[r²SCAN+rVV10//rev-vdW-DF2] reaction Ru(PhEt)(chd)* → Ru(chd)* + PhEt* on Ru(10-15) precovered with 5.9 NH per nm², 1.69 nm² cell, PhEt: ethylbenzene, chd: 1,3-cyclohexadiene (remark: the same calculation in rev-vdW-DF2 missed its lab check on clean surfaces' barriers; the layer rearranges into a higher form than its reference, and a lower one may exist; the search may have missed a lower arrangement of the layer): TS energy vs. gas-phase reactant = -2.95 eV
[optB88-vdW//rev-vdW-DF2] MoO2Cl2* → MoOCl2* + O* on Mo(110) precovered with 3.6 C2H5/nm², in-plane cell area 1.12 nm² (remark: the same calculation in rev-vdW-DF2 missed its lab check on clean surfaces' barriers; the layer rearranges into a higher form than its reference, and a lower one may exist): TS energy vs. gas-phase reactant = -4.64 eV, transition-state energy relative to that on the clean surface, both referenced to the gas phase = 0.07 eV
[optB88-vdW//rev-vdW-DF2] the reaction Ir(EtCp)(cod)* → Ir(cyclo[CCH2CH2CHCHCH2CH2CH])(EtCp)* + H* on Ir(211) precovered with 7.7 NH per nm², 1.82 nm² cell, cod: 1,5-cyclooctadiene (remark: the same calculation in rev-vdW-DF2 missed its lab check on clean surfaces' barriers; any barrier to entering the layer is left out): TS energy vs. gas-phase reactant = -0.30 eV
[RPBE//rev-vdW-DF2] decomposition of CH3OH* to CH2OH* + H* over Rh(111) in the presence of coadsorbed cyclopentadienyl (Cp) at 1.9 nm⁻², in-plane cell area 1.57 nm² (remark: any barrier to entering the layer is left out): TS energy vs. gas-phase reactant = 0.98 eV
[r²SCAN+rVV10//rev-vdW-DF2] SiHCl3* → SiHCl2* + Cl* on I-precovered, Si-terminated TaSi2(10-12) (6.5 I/nm²), in-plane cell area 1.53 nm² (remark: the same calculation in rev-vdW-DF2 missed its lab check on clean surfaces' barriers; the surface itself rearranges; the layer rearranges into a higher form than its reference, and a lower one may exist; the search may have missed a lower arrangement of the layer): TS energy vs. gas-phase reactant = 2.77 eV